Computed values

Compound & Space group & Method & Result \\
\hline
Ir$_{7}$Ni$_{3}$ & C2/m & r²SCAN & minimum Ir–Ir interatomic distance 2.63 angstrom; d$_{NN}$(Ni–Ir) 2.63 angstrom \\
S$_{3}$SeTa$_{2}$ & P$\bar{6}$m2 & r2SCAN+rVV10 & d$_{NN}$(Ta–S) 2.48 angstrom; d$_{NN}$(Ta–Se) 2.58 angstrom \\
TaC2H6TeCl5 & Cmc21 & r2SCAN+rVV10 & d$_{NN}$(C–H) 1.09 angstrom; d$_{NN}$(C–Te) 2.13 angstrom; d$_{NN}$(Ta–Cl) 2.31 angstrom \\
BaInIrMg$_{2}$ & P4/mmm & r²SCAN & d$_{NN}$(Mg–Ir) 2.56 angstrom; d$_{NN}$(Ir–In) 2.59 angstrom; d$_{NN}$(Ba–In) 3.62 angstrom \\
Ru2WAl & Fm-3m & r²SCAN & d$_{NN}$(Ru–Al) 2.64 angstrom; d$_{NN}$(Ru–W) 2.64 angstrom \\
Cu$_{7}$In$_{3}$La$_{2}$ & P2/m & r²SCAN & minimum Cu–Cu interatomic distance 2.51 angstrom; d$_{NN}$(Cu–In) 2.64 angstrom; d$_{NN}$(La–Cu) 2.95 angstrom \\
Ag$_{5}$IrSc$_{6}$ & Immm & r²SCAN & d$_{NN}$(Sc–Ir) 2.79 angstrom; d$_{NN}$(Sc–Ag) 2.87 angstrom \\
Ir$_{5}$La$_{2}$P$_{2}$ & P4/mmm & r²SCAN & d$_{NN}$(Ir–P) 2.31 angstrom; d$_{NN}$(La–Ir) 2.93 angstrom \\